Calculated properties

Q: What does PBE0-D3(BJ) give for the gas-phase reaction WCp2H2 + HF → WCpH2F + CpH?
A: The absolute value of the TS imaginary frequency is 769 cm^-1, the TS F-H bond distance (cleaving bond) is 1.367 Å, the TS W-C bond distance (cleaving bond) is 2.381 Å, the interatomic distance between carbon and hydrogen in the transition state, for the bond that forms is 1.236 Å and the interatomic distance between tungsten and fluorine in the transition state, for the bond that forms is 2.584 Å.

Q: What does rev-vdW-DF2 give for the reaction C2H2* + O* → CHC* + OH* on Ru(0001) (remark: not checked against measurements)?
A: The ΔE of reaction with adsorbates at infinite separation is 0.66 eV.

Task: estimate the RPBE ΔSCF on r2SCAN+rVV10 geometries result for a surface Ti atom (bonded to 6 Si, and to N of the adsorbate; 0.1 Å below the adsorbate-free surface's top heavy atom) beside intact adsorbed N2 on bare C54-TiSi2(001) (coverage 0.64 per nm²) (remark: its lab check passed, but had no case like this; the thin slab distorts; the surface is metastable, as it has a lower form; its calibration, in a metal, may not carry over; a bond of the surface opens).
Answer: Ti 2p3/2 core-level binding energy relative to EF (calibrated against one experimental peak) 453.82 eV

Task: estimate the rev-vdW-DF2 result for CHNH* → CH* + NH* on Al/Ni-terminated NiAl(110) (remark: not checked against measurements).
Answer: ΔE of reaction with adsorbates at infinite separation -0.35 eV

Task: estimate the DFT (PBEsol) result for the non-polar Pbcn phase of HfO₂ with 6.25% of the cations replaced by In and 1.56% of the O sites vacant for charge compensation (stress-free, Hf₃₀In₂O₆₃ SQS supercell, one configuration) (remark: not checked against measurements).
Answer: min(apc, bpc, cpc) 4.920 Å, middle pseudocubic lattice parameter 5.207 Å and largest of the three pseudocubic cell lengths 5.701 Å

Task: estimate the r2SCAN+rVV10 result for an uncharged 180° domain wall in a CuInP2S6-type monolayer of CuInP2S6 (at +4% biaxial strain, started between two rows of mobile ions, two walls per 2 cells) (remark: not checked against measurements; the wall may be at a saddle, and functionals differ widely).
Answer: σDW (negative if stripe domains are more stable) -14.19 meV/Å and max. polar off-centering between DWs divided by the monodomain value 1.03

Task: estimate the ωB97X-D3(BJ) result for gaseous SnCl3(NCO)⁻ (doublet, anion of: trichloro(isocyanato)tin).
Answer: ZPE correction 0.431 eV, harmonic frequency of the softest vibrational mode 24 cm^-1 and largest harmonic wavenumber 2305 cm^-1

Task: estimate the LAK + Landauer transport result for O at the Σ11 STGB (boundary plane (113), tilt axis [11̄0]) in fcc Rh (interstitial site, solute coverage 1.19 atoms/nm²) (remark: the same calculation in r2SCAN missed its lab check on pure metals' clean boundaries; may not be converged).
Answer: ΔγGB (specific resistance change from the clean GB) 0.048 fΩ m², RA product 0.234 fΩ m², average electron reflection coefficient 35.8 % and Landauer conductance divided by cross-sectional area 1.527 ×10¹⁵ S/m²

Task: estimate the r2SCAN + Landauer transport result for the Σ3 (771)/(113)[1-10] asymmetric tilt grain boundary in rock-salt TiN (remark: this method missed its lab check on pure metals' clean boundaries; may not be converged).
Answer: RA product 1.26 fΩ m², mean electron reflectivity seen from the (771) grain 61.6 %, mean electron reflectivity seen from the (113) grain 60.7 % and Landauer conductance divided by cross-sectional area 0.4860 ×10¹⁵ S/m²

Task: estimate the scalar-relativistic ωB97M-V result for a free pair of neutral scandium and cobalt atoms (state: lowest found, energy reference: free atoms) (remark: not checked against measurements).
Answer: interatomic potential energy U(r) at r = 0.5 Å 1047.8 eV, interatomic potential energy U(r) at r = 0.6 Å 536.4 eV, interatomic potential energy U(r) at r = 0.7 Å 284.8 eV, interatomic potential energy U(r) at r = 0.8 Å 159.3 eV, interatomic potential energy U(r) at r = 0.9 Å 92.60 eV and interatomic potential energy U(r) at r = 1 Å 54.20 eV

Task: estimate the optB88-vdW//r2SCAN+rVV10 result for the reaction Hf(NO3)4 → HfN4O12* (with its ring open) at a full inhibitor layer of aniline (bound by aniline → C6H6N* + ½ H2; 5.4 per nm²) on Cu (111), bare (1.48 nm² surface unit cell) (remark: not checked against measurements; a surface atom is drawn up, over an unknown barrier; an unconfirmed saddle; its electronic state is in doubt).
Answer: TS energy relative to separated reactants 0.61 eV and surface reaction barrier starting from the adsorbed state 1.28 eV

Task: estimate the r2SCAN + a Boltzmann size-effect model result for D022 TaPd₃ ((100)-oriented single crystal, current direction [010], completely diffuse boundary scattering at the surfaces) (remark: not checked against measurements; its bulk resistivity comes from a calculation that missed its lab check).
Answer: resistivity of a 5 nm wide square wire at 295 K 27.8 uOhm cm, resistivity of a 10 nm wide square wire at 295 K 19.1 uOhm cm and resistivity of a 20 nm wide square wire at 295 K 14.2 uOhm cm

Q: What does r2SCAN+rVV10 give for wurtzite AlN with 50% Ga on the cation sublattice (fully relaxed, one Al₂₄Ga₂₄N₄₈ SQS, lowest unconstrained polarization switching pathway found for 48 f.u.)?
A: The volume per cation site at the transition state is 22.16 Å3, the c/a (TS) is 1.636 and the calculated band gap (at the transition state) is 3.2 eV.

Task: estimate the ωB97M-V//ωB97X-D3(BJ) result for gaseous Zr(NH2)2(NMe2)2 (name: diamidobis(dimethylamido)zirconium) (remark: not checked against measurements).
Answer: ionisation energy (vertical) 7.81 eV and adiabatic IP 6.97 eV

Task: estimate the HSE06 ΔSCF on r2SCAN+rVV10 geometries result for a C atom (in C7H5CoO2; bonded to O and Co) of reacted CoCp(CO)2 (inserted into a surface Si-O bond) on dehydrated a-SiO₂ (strained, exposed Si sites, 1.4 free OH nm⁻²) (adsorbed at a surface density of 0.69 × 10¹⁴ per cm²) (remark: not checked against measurements; one small patch, and a learned potential made the glass; the surface is metastable, as it has a lower form; other products may be lower; less sure, as electrons probably drifted into a level that the hole pulls down).
Answer: core-level C 1s binding-energy shift (relative to C bonded to O and Co in gaseous CoCp(CO)2) 0.73 eV

Q: What does HSE06 on r2SCAN+rVV10 geometries give for Y,Ce-codoped polar orthorhombic (Pca2_1) Hf₀.₅Zr₀.₅O₂ with Y on 6.25% and Ce on 3.12% of the cation sites and compensating vacancies on 1.56% of the O sites (fully relaxed, one Zr₁₅Hf₁₄Y₂CeO₆₃ SQS, lowest unconstrained polarization switching pathway found for 32 f.u.) (remark: not checked against measurements)?
A: The polarization reversal barrier is 33.3 meV per formula unit.